Simulation summary

Crystal & Symmetry & System & Method & Remark & Result \\
\hline
underdense amorphous InGaZnO$_4$ of density 5.53 g/cm³ & - & Zn atom (bonded to 4 O at 1.93 to 2.00 Å), defect-free quenched configuration #5 & r2SCAN with semicore states & such values missed their lab check; a learned potential made the glass & ⁶⁷Zn quadrupolar coupling constant C_Q 21.4 MHz \\
the reaction NHNH* → 2 NH* on Mo(111) & - & - & rev-vdW-DF2 & not checked against measurements & reaction energy relative to isolated adsorbed species, without coadsorbate interactions -2.08 eV \\
silicon-I & - & substitutional In, most stable configuration of each charge state & r2SCAN meta-GGA & - & relaxation volume of the defect with charge 0 11.8 Å³; strain derivative of the formation energy in charge state 0 under tensile biaxial strain in the (001) plane -90 meV/%; rate of change of the formation energy with uniaxial-stress tensile strain along [110], q = 0, lowest value over orientations -69 meV/%; strain sensitivity of the defect formation energy under [110] uniaxial tensile stress, signed maximum over orientations (q = 0) -16 meV/% \\
α-quartz SiO2 & P3221 & S on O's site, net spin 0 μB at charge +2 and 1 μB at charge +1 & HISS & it has rearranged away from the named sites; the same atoms are lower as another defect; a lower electronic state was found; one vibration describes it poorly; such barriers missed their lab check, and real ones can be far lower & E$_b$ (Marcus), electron capture, q = +2 2.00 eV; classical activation energy for hole capture at charge +1, from the CC diagram 0.77 eV; activation barrier for capture of a hole at charge +1, Marcus model 0.51 eV \\
bare Cu(111) & - & (cyclopentadienyl)tris(dimethylamido)hafnium adsorbed on a full inhibitor layer of 1,3-dimethylimidazol-2-ylidene (bound by IMe → C5H7N2* + ½ H2; 3.4 per nm²), 1.48 nm² cell & transition-state theory on optB88-vdW//r2SCAN+rVV10 & not checked against measurements; with estimated vibrations & Arrhenius E$_a$ for molecular desorption at 250 °C 0.91 eV; log10 of the rate constant for non-dissociative desorption in s⁻¹ at 150 °C 8.2; log10 of the rate constant for non-dissociative desorption in s⁻¹ at 250 °C 10.3; log10 of the rate constant for non-dissociative desorption in s⁻¹ at 350 °C 11.7 \\
free-standing (001) slab of polar orthorhombic (Pca21) HfO$_2$ with 6 cation layers & - & polar c axis, -3% in-plane biaxial strain, 1 OH⁻ on the P+ face and 1 H⁺ on the P− face per 25 Å² & PBEsol on r2SCAN+rVV10 geometries & not checked against measurements; sensitive to the arrangement of H & vacuum level offset ΔE$_{vac}$ (positive polar face minus negative polar face) -0.57 eV \\
amorphous Si3N4 with 4.3 NH2 and 4.3 NH per nm² & - & reaction N-H* + Ru(cymene)(chd) → N-Ru(cymene)(chd·H)* (Ru(cymene)(chd) = (1,3-cyclohexadiene)(p-cymene)ruthenium), 1.16 nm² cell & HSE06-D3(BJ)//r2SCAN+rVV10 & r2SCAN+rVV10 missed its lab check on barriers; a lower path may exist; crowded by its periodic images; its edge-sharing tetrahedra may be unusually reactive; one patch of a glass that a learned potential made; the slab has a lower form & activation barrier from the adsorbed state 1.80 eV; saddle-point energy relative to the isolated reactants 0.64 eV \\
wurtzite aluminum nitride & - & H–Y complex (H$_{\mathrm{i}}$–Y$_{\mathrm{Al}}$), most stable configuration of each charge state & HSE06 hybrid DFT & not checked against measurements & lowest principal value of the elastic dipole tensor for q = -1, E$_F$ = E$_{VBM}$ (positive = expansive) 13.9 eV; intermediate principal value of the elastic dipole tensor (positive = expansive) for charge state -1, Fermi level at the VBM 22.6 eV; largest principal value of the elastic dipole tensor in charge state -1 with the Fermi level at the VBM (positive for lattice expansion) 29.1 eV \\
clean Ru(0001) & - & band of the Ru-N stretch of NH bonded to C and Ru (one mode per cell) at the reacting site after the step aniline → NHPh* + H* (aniline dissociates at a bond to H), 1.0 nm² supercell & GGA-PBEsol & the product may have lower forms & avg. bond length (stretching bonds) 2.090 angstrom \\
•C≡Si3 center with H added close to the SiO$_2$/4H-SiC{0001} interface of model 3 & - & interface 2 (SiO$_2$ on the carbon face, (000$\bar{1}$), of 4H-SiC), 0.9 Å into the 4H-SiC & HISS & one site in one model; a lower structure may be missing; the same calculation in HSE06 missed its lab check & detachment energy of hydrogen as a free atom, with the charge state staying at 0 4.42 eV; H binding energy E$_B$ w.r.t. the free atom in the p-type limit (E$_F$ at the VBM of 4H-SiC, positive means bound) 4.42 eV; binding energy with respect to free atomic hydrogen for a mid-gap Fermi level in 4H-SiC (positive means favourable) 4.42 eV; E$_b$ vs. free H atom (E$_F$ = E$_c$ of 4H-SiC, > 0 if bound) 3.12 eV \\
clean cubic TaN(100) in a distorted geometry & - & surface Ta atom (bonded to 5 N, and to C of the adsorbate; 0.7 Å below the adsorbate-free surface's top heavy atom) beside reacted hexafluorobutadiene (split into C4F2 (on N and Ta) and 4 × F (on Ta)), adsorbate coverage of 0.65 per nm² & PBEsol ΔSCF on r2SCAN+rVV10 geometries & its lab check passed, but had no case like this; the thin slab distorts; the surface is metastable, as it has a lower form; the slab is probably too thin, so it may be 0.4 eV off; its calibration, in a metal, may not carry over; other products may be lower & BE(Ta 4f7/2) relative to the Fermi edge with single-line experimental calibration 23.18 eV \\
single NO molecule on a free-standing h-BN monolayer with a pore formed by removing one six-membered ring and passivating each of the 6 edge atoms with one H & - & - & r2SCAN+rVV10 & r2SCAN+rVV10 missed its lab check on the few such cases measured; the molecule can also react with the sheet & energy of the penetration transition state with respect to the free gas 1.11 eV; ΔE$_{ads}$ in the physisorption well (negative when bound) -0.148 eV; translocation barrier measured from the physisorption minimum 1.25 eV \\
180° ferroelectric domain wall lying in the (21$\bar{3}$0) plane of wurtzite GaP & - & IDB* model, kink interval 2½ cells, step mechanism: kink motion, biaxial strain (in the plane perpendicular to the polarization axis): +3% & GGA-PBEsol & not checked against measurements; sensitive to the k-mesh & σ$_{DW}$ 213.3 mJ/m² \\
transition state of the gas-phase reaction MoOF4 + Si(OH)3(Si(OH)3) → MoO(Si(OH)3)F3 + SiF(OH)3 & - & singlet path; second reactant: a molecular model of an oxygen vacancy, which is an Si-Si bond; surface modeled: silica & ωB97X-V & another of the model's groups binds in the highest saddle, which may lie too low & imaginary-mode wavenumber (magnitude) 136 cm^-1; molybdenum–oxygen interatomic distance for the additional bond joining the reactants 2.11 angstrom; Mayer bond order of the additional Mo–O bond between the two reactants 0.47; molybdenum–silicon interatomic distance for the additional bond joining the reactants 3.45 angstrom; Mayer bond order of the additional Mo–Si bond between the two reactants 0.13; Hirshfeld partial charge summed over the first reactant's atoms 0.05 e \\